First-principles data

[r²SCAN+U+rVV10] tetragonal NaCrF6 (P42/mcm, No. 132): mass per unit volume = 3.26 g/cm^3, signed distance to the hull of all other phases (positive above) = 6 meV atom⁻¹
[r²SCAN+rVV10] tetragonal LiAlSi2P4 (I-4, No. 82): mass per unit volume = 2.34 g/cm^3, signed distance to the hull of all other phases (positive above) = -10 meV atom⁻¹, atomization energy per atom = 4.12 eV per atom
[DFT-r2SCAN] rhombohedral Co4Ge3As (R3, No. 146): mass per unit volume = 8.93 g/cm^3, signed distance to the hull of all other phases (positive above) = 178 meV atom⁻¹, atomization energy per atom = 4.14 eV per atom, D(EF) = 0.46 per eV per atom
[DFT-r2SCAN] SrLaGaSnO6 (P21): mass per unit volume = 6.76 g/cm^3, signed distance to the hull of all other phases (positive above) = 20 meV atom⁻¹, atomization energy per atom = 5.59 eV per atom
[DFT-PBEsol] orthorhombic SbAs3O6 (P212121, No. 19): mass per unit volume = 4.63 g/cm^3, signed distance to the hull of all other phases (positive above) = 32 meV atom⁻¹
[DFT (LDA)] RhAs (Pnma): mass per unit volume = 9.84 g/cm^3, signed distance to the hull of all other phases (positive above) = -6 meV atom⁻¹, D(EF) = 0.46 per eV per atom [experiment: density = 9.72 g/cm³ (cherepanovite)]
[DFT-r2SCAN] monoclinic Ba7Nb2O12 (P2/c, No. 13): mass per unit volume = 5.85 g/cm^3, signed distance to the hull of all other phases (positive above) = 20 meV atom⁻¹, atomization energy per atom = 5.93 eV per atom
[DFT-r2SCAN] tetragonal Cr3Ir2Au2 (I4/mmm, No. 139): mass per unit volume = 14.89 g/cm^3, signed distance to the hull of all other phases (positive above) = 38 meV atom⁻¹, atomization energy per atom = 4.66 eV per atom, D(EF) = 0.80 per eV per atom
[DFT-r2SCAN] TaWMnSi6 (I4mm): mass per unit volume = 8.20 g/cm^3, signed distance to the hull of all other phases (positive above) = 57 meV atom⁻¹, atomization energy per atom = 5.52 eV per atom, D(EF) = 0.24 per eV per atom
[DFT-r2SCAN] hexagonal ScTiSi (P-62m, No. 189): mass per unit volume = 3.73 g/cm^3, signed distance to the hull of all other phases (positive above) = 65 meV atom⁻¹, atomization energy per atom = 5.13 eV per atom, D(EF) = 0.74 per eV per atom
[DFT-r2SCAN] tetragonal Li2PrBO4 (I-42m, No. 121): mass per unit volume = 4.92 g/cm^3, signed distance to the hull of all other phases (positive above) = 71 meV atom⁻¹
[DFT-r2SCAN] rhombohedral Tl2GeF6 (R-3m, No. 166): mass per unit volume = 6.57 g/cm^3, signed distance to the hull of all other phases (positive above) = -53 meV atom⁻¹, atomization energy per atom = 3.94 eV per atom